Simulation summary

r2SCAN+rVV10 run on Sr5Ga2P6 (Pbam) finished: Ga 4s orbital occupancy per atom = 1.1, gallium 4s band centre (filled states only, valence band top at zero) = -7.47 eV, Ga 4p orbital occupancy per atom = 2.0, P 3p orbital occupancy per atom = 4.4, phosphorus 3p band centre (filled states only, valence band top at zero) = -2.37 eV
r2SCAN+rVV10 shifted to the HSE06 gap run on Tl2MgUSe4 (P2/m) finished: n(589 nm) at 52° from the a axis = 2.92, refractive index n along [010] at λ = 589 nm = 3.09, refractive index at 589 nm at 35° to the c axis = 3.09
r²SCAN run on La4PdIn3 (P4/mmm) finished: imaginary part of the interband dielectric function at 0.5 eV = 51, imaginary part of the interband dielectric function at 0.75 eV = 41, imaginary part of the interband dielectric function at 1 eV = 34, imaginary part of the interband dielectric function at 1.25 eV = 28, imaginary part of the interband dielectric function at 1.5 eV = 24, imaginary part of the interband dielectric function at 2 eV = 22
r²SCAN run on V6MnGe (Pm-3) finished: mean atomic spin moment of vanadium including its induced spin density = 0.35 μB, mean atomic spin moment of manganese including its induced spin density = 2.06 μB
r2SCAN+rVV10 run on Ca2P (I4/mmm) finished: electric field gradient V_zz at P = -1.65 ×10²¹ V/m², asymmetry parameter η of the P EFG tensor = 0.00
r2SCAN+rVV10 run on Cs2LuScS4 (P-3m1) finished: S 3p orbital occupancy per atom = 5.0, sulfur 3p band centre (filled states only, valence band top at zero) = -1.68 eV
r²SCAN run on V2CrCo3 (Cmmm) finished: largest magnetic moment from the spin density integrated over an atomic sphere = 2.46 μB
r²SCAN run on LiCe2AgO2Te2 (P-4m2) finished: O 2p orbital occupancy per atom = 4.7, oxygen 2p band centre (filled states only, valence band top at zero) = -4.62 eV, Te 5s orbital occupancy per atom = 1.7, tellurium 5s band centre (filled states only, valence band top at zero) = -11.75 eV, Te 5p orbital occupancy per atom = 4.9, tellurium 5p band centre (filled states only, valence band top at zero) = -3.14 eV
r²SCAN run on La3AuAl3Ge2 (P-62m) finished: La 5d orbital occupancy per atom = 2.2, centre of gravity of the occupied La 5d states with respect to the Fermi energy = -2.45 eV, La 4f orbital occupancy per atom = 0.2, centre of gravity of the occupied La 4f states with respect to the Fermi energy = -1.81 eV, Au 5d orbital occupancy per atom = 9.5, centre of gravity of the occupied Au 5d states with respect to the Fermi energy = -5.73 eV
r2SCAN shifted to the HSE06 gap run on CuRhSe2 (P21/m) finished: n_∞ = 3.75, electronic dielectric constant = 14.1, refractive index at a wavelength of 589 nm = 4.28, long-wavelength refractive-index anisotropy = 0.229, double refraction for 589 nm light = 0.476, optical absorption edge at 1 μm⁻¹ (direct transitions only) = 1.38 eV
r²SCAN run on SrZnSi (P6_3/mmc) finished: imaginary part of the interband dielectric function at 3 eV = 8.0, imaginary part of the interband dielectric function at 5 eV = 6.4
r²SCAN run on EuInGe2O7 (C2) finished: formation energy from the elements = -2.16 eV atom⁻¹